Calculated properties

scalar-relativistic PBE0 gives the isolated neutral Zn–La diatomic system (pair energy minus the sum of the isolated-atom energies, lowest state found) (remark: not checked against measurements) an E_int at R = 0.3 Å of 9982.1 eV, an E_int at R = 0.35 Å of 6732.7 eV, an E_int at R = 0.4 Å of 4684.9 eV, an E_int at R = 0.45 Å of 3277.7 eV, an E_int at R = 0.5 Å of 2354.9 eV and an E_int at R = 0.6 Å of 1309.8 eV.

scalar-relativistic CCSD(T) predicts that an isolated pair of neutral Ne and Zr atoms (lowest electronic state found, relative to the separate atoms) (remark: not checked against measurements) has an E_int at R = 2.6 Å of 0.333 eV and an E_int at R = 2.8 Å of 0.217 eV.

scalar-relativistic CCSD(T) gives an isolated pair of neutral Mo and Sn atoms (lowest electronic state found, relative to the separate atoms) (remark: not checked against measurements) an E_int at R = 0.4 Å of 5704.5 eV, an E_int at R = 0.45 Å of 4080.9 eV, an E_int at R = 0.5 Å of 3025.9 eV, an E_int at R = 0.6 Å of 1741.2 eV, an E_int at R = 0.7 Å of 1014.2 eV and an E_int at R = 0.8 Å of 597.6 eV.

scalar-relativistic MP2 gives an isolated pair of neutral Ba and Ta atoms (lowest electronic state found, relative to the separate atoms) (remark: not checked against measurements; lacks spin-orbit coupling, which matters here; less sure, as one determinant describes the pair poorly) an E_int at R = 2 Å of 3.478 eV, an E_int at R = 2.2 Å of 0.780 eV and an E_int at R = 2.4 Å of 0.159 eV.